r²SCAN-D4//ωB97X-D3(BJ) gives dissociative electron attachment to gas-phase Cu(N2) giving Cu⁻ + N2 (remark: not checked against measurements) a thermochemical threshold E_th(0 K) of -1.22 eV.
optB88-vdW//r²SCAN+rVV10 gives the reaction [C2H6N]* + HfCl4 → Cl* + [C2H6N]HfCl3* at a full inhibitor layer of (dimethylamino)trimethylsilane (bound by SiMe3(NMe2) → SiC3H9* + C2H6N*; 0.8 per nm²) on bare amorphous HfO2 (1.19 nm² cell) (remark: not checked against measurements; one patch of a glass that a learned potential made; other bonds change too) a reaction energy from the separated reactants to the separated products of -0.22 eV.
r²SCAN+rVV10 gives GaN (wurtzite), Li content 8.33% and Nb content 8.33% of cation sites (0 GPa, Ga40Li4Nb4N48 quasirandom supercell, single configuration, one polar domain) (remark: not checked against measurements) an elastic constant C11 of 306 GPa, an elastic constant C12 of 129 GPa, an elastic constant C13 of 93 GPa, an elastic constant C33 of 291 GPa and an elastic constant C44 of 81 GPa.
DFT-r2SCAN gives Tl on Al's site at the prismatic stacking fault on (11-20) in AlN (P63mc) (with a shift of 1/2[1-101], charge 0) (remark: not checked against measurements) a segregation energy at the site closest to the fault plane (negative = bound) of -0.474 eV.